DFT results

[DFT-HSE06] ReRhCoSi (space group #216) (remark: without LO-TO splitting): ω_max(Γ) = 241 cm⁻¹